Computed values

At the r²SCAN-L level, ScHf2B6 (P6/mmm) shows a formation energy per atom of -1.0 eV atom⁻¹.
At the DFT (PBEsol) level, Mg1 Pt4 Y1 (#216) shows a Poisson's ratio ν$_{H}$ in the Hill approximation of 0.316, a longitudinal acoustic velocity (polycrystalline average) of 4.492 km/s, a polycrystalline transverse sound velocity of 2.330 km/s and a θ$_{D}$ from elastic constants of 298.5 K.
At the DFT (PBEsol) level, SnSiGe2 (Fmm2) (+3% biaxial strain in the (010) plane) shows a volume per atom of 27 Å³/atom.
According to r²SCAN+D3(BJ), Al1 Cl3 (#148) (at 1.5 GPa) (remark: without LO-TO splitting) has a highest-frequency Γ mode without LO–TO splitting of 454 1/cm.
At the hybrid DFT (HSE06) level, Al2 Ge2 O7 (#12) shows a formation energy per atom of -2.3 eV atom⁻¹.
According to DFT (r2SCAN), Hg2Zn4S5Se (R3m) (+1% biaxial strain in the (0001) plane) has an energy relative to the unstrained structure of 1.594 meV/atom and a mean in-plane stress (negative in compression) of 1.139 GPa.
According to DFT (PBEsol), Si1 Sn1 (#187) has a volume per atom of 27 Å³/atom.
At the HSE06+D3(BJ) level, LiSbS2 (Pnma) shows a computed bandgap energy of 2.4 eV.
According to hybrid DFT (HSE06), Al2 As5 B2 Ga1 (#160) has a computed bandgap energy of 1.1 eV.
At the hybrid DFT (HSE06) level, Cs1 S2 Y1 (#166) shows a computed minimum direct band gap of 3.721 eV.
At the hybrid DFT (HSE06) level, NaBaAs (P63/mmc) shows a computed minimum direct band gap of 0.245 eV.
At the hybrid DFT (HSE06) level, Fe1 Pd1 Pt2 (#123) (-1.5% uniaxial strain along [110]) shows a volume per atom of 15 Å³/atom.